When the Al_Si–Cl_C complex in 4H-carborundum (P63mc) (4H polytype, charge -1, spin 1/2, on the hexagonal site of C and the quasi-cubic site of Si, about C1 symmetry, nucleus: Cl with 2 Si at 2.17 to 2.47 Å and 1 Al at 2.25 Å, part of the defect, 2.47 Å from the atom with the most spin) is calculated with r2SCAN on HSE06 geometries, the quadrupole coupling eQVzz/h of ³⁵Cl is -16.7 MHz and the net spin on the atom (in its Voronoi cell) is 0.017 electrons.